Ca1 Fe2 P2 (I4/mmm) / DFT-PBEsol / magnetization M 0.00 μB/atom
NdGaCl4 (I41/amd) / r2SCAN+rVV10 (remark: 4f moments left out) / magnetization M 0.00 μB/atom
dibarium ferrite (P6₃/mmc) / r2SCAN+U / magnetization M 0.00 μB/atom
ruthenium diantimonide (Pa3̄) / DFT (r2SCAN) / magnetization M 0.00 μB/atom
Au1 O32 Sr12 Ta7 (P1) / hybrid DFT (HSE06) / magnetization M 0.00 μB/atom
silver aluminum oxide (P6₃/mmc) / DFT-PBEsol / magnetization M 0.00 μB/atom
Br4 Nb3 Se8 (C2/m) / r2SCAN+rVV10 / magnetization M 0.00 μB/atom
Ga2 Mo3 N2 (P6̄m2) / DFT (r2SCAN) / magnetization M 0.00 μB/atom
K2 Pd1 Sb2 (Cmcm) / DFT (r2SCAN) / magnetization M 0.00 μB/atom
LiSr2Zn2As3 (P63/mmc) / r2SCAN+rVV10 / magnetization M 0.00 μB/atom
Sr2AuO3 (C2/m) / r2SCAN+rVV10 / magnetization M 0.00 μB/atom
Be13 C5 N2 (C2) / DFT (r2SCAN) / magnetization M 0.00 μB/atom